Compound; Symmetry; Theory; Remark; Result
In3Al7Sb10; Cm; r2SCAN+rVV10; -; energy of formation -0.22 eV/atom
LiZn2InSeS3; P2/m; r2SCAN+rVV10; -; "shear modulus 18 GPa; Young's modulus 48 GPa"
GaBP2; I-42d; HSE06; -; "calculated least direct gap 1.76 eV; calculated band gap with spin-orbit coupling 1.62 eV"
La7Cu16SnO32; P1; HSE06; the magnetic order is undecided; "largest atomic moment 0.71 μB; magnetisation 0.16 T; lead of parallel spins over the best other order -1 meV per magnetic atom"